Simulation summary

Crystal  Symmetry  System  Method  Remark  Result
beta-SiC  -  point defect Au_Si, 1-in-27 replacement  r²SCAN  doubtful  M_tot per cell 0.185 μB; largest atomic spin magnetic moment 0.024 μB
manganese aluminum tin carbide Mn4AlSnC2  P-6m2, hexagonal  neutral point defect V_Al, 32-atom host supercell  HSE  not the ground state; doubtful  M_tot per cell 49.23 μB
zinc tungsten oxide ZnWO4  P2/c, monoclinic  point defect Bi_W, 1-in-8 replacement  r²SCAN+D3(BJ)-ATM  -  M_tot per cell 1 μB; largest atomic spin magnetic moment 0.128 μB
AgBC4N4  P-43m, cubic  point defect Y_Ag, 1-in-4 replacement  optB88-vdW  -  M_tot per cell 1.999 μB; largest atomic spin magnetic moment 0.524 μB
kesterite ZnCu2GeS4  -  point defect Rh_Cu (site 1 of 2), 1-in-10 replacement  r²SCAN  -  M_tot per cell 2 μB; largest atomic spin magnetic moment 1.158 μB
scheelite-type HfGeO4  -  point defect Zn_Ge, 1-in-4 replacement  N12  -  M_tot per cell 2 μB; largest atomic spin magnetic moment 0.288 μB
tantalum vanadium oxide Ta2VO6  P4_2/mnm, tetragonal  point defect Te_Ta, with 25% tellurium  r²SCAN+D3(BJ)-ATM  not the ground state  M_tot per cell 5 μB; largest atomic spin magnetic moment 1.985 μB
GaIn3Se2S2  P3m1, trigonal  point defect Sn_In (site 4 of 6), 1-in-18 replacement  DD-r²SCANH  doubtful  M_tot per cell 1 μB
Ga3InTe3S  P3m1, trigonal  neutral point defect V_Ga (site 2 of 3), 32-atom host supercell  rVV10  doubtful  M_tot per cell 0.284 μB; largest atomic spin magnetic moment 0.033 μB
BaNi2As2O8  R-3  Ir substituting for As, 1 in 8  r²SCAN+rVV10  -  M_tot per cell 16 μB; largest atomic spin magnetic moment 1.696 μB
cubic CaF2  -  point defect Rh_Ca, 1-in-8 replacement  DFT-LDA  -  M_tot per cell 3 μB; largest atomic spin magnetic moment 2.364 μB
rubidium lithium chromium oxide RbLiCrO4  P31c, trigonal  point defect F_O (5-fold site), 1-in-24 replacement  r²SCAN  -  M_tot per cell 1 μB; largest atomic spin magnetic moment 0.831 μB